Computed values

| compound | symmetry | method | theoretical smallest direct gap [eV] |
|---|---|---|---|
| YAgTe<sub>2</sub> | P-3m1, trigonal | SCAN | 1.343 |